First-principles data

La$_{2}$Cu$_{2}$Al (Immm) / r2SCAN meta-GGA / NN Cu–Al separation 2.59 Å / NN La–Cu separation 3.14 Å
BaAu10In (Pmmm) / r2SCAN meta-GGA / magnitude of C$_{Q}$(In) 307 MHz / position of the highest-frequency peak in the indium NQR spectrum 49.9 MHz
cubic Ce$_{3}$I$_{3}$Ir (I4$_{1}$32, no. 214) / r2SCAN+rVV10 / Ce 5d orbital occupancy per atom 2.1 / mean energy of the filled cerium 5d states measured from the Fermi level -2.80 eV / Ce 4f orbital occupancy per atom 1.2 / mean energy of the filled cerium 4f states measured from the Fermi level -0.47 eV / Ir 5d orbital occupancy per atom 7.9 / mean energy of the filled iridium 5d states measured from the Fermi level -2.88 eV
Ba$_{2}$Pd$_{4}$Zn$_{3}$Sn (P-4m2) / r2SCAN meta-GGA / absorption cross section per unit volume of a small sphere in water from 400 to 700 nm 29 μm²/μm³ / absorption cross section per unit volume of a small sphere in water from 700 to 1350 nm 5.4 μm²/μm³
Ba5YO6 (C2/m) / r2SCAN meta-GGA / heat of formation -2.9 eV per atom
Nb$_{4}$SiC$_{3}$ MAX phase / r2SCAN meta-GGA / absorption cross section per unit volume of a small sphere in water from 400 to 700 nm 13 μm²/μm³ / absorption cross section per unit volume of a small sphere in water from 700 to 1350 nm 4.2 μm²/μm³
SnAs$_{4}$S$_{7}$ (P2$_{1}$/m) / r2SCAN+rVV10 / effective mass of electrons along the crystallographic b axis 0.14 m_e / effective electron mass at 2° to the a* axis 0.50 m_e / electron effective mass m$_{e}$* at 2° from c 2.1 m_e
MnCr$_{2}$TeO$_{8}$ (Cmmm) / r2SCAN+U / shear elastic modulus 121 GPa / Young's modulus (Y) 308 GPa / Poisson ratio 0.27 / ρ 5.65 g cm⁻³ / bulk modulus B 219 GPa / elastic anisotropy (universal index) 1.8